AgAuAs<sub>2</sub>Te<sub>2</sub> (P2<sub>1</sub>) was studied in HSE (remark: without spin-orbit coupling), where its computed energy gap equals 0.06 eV.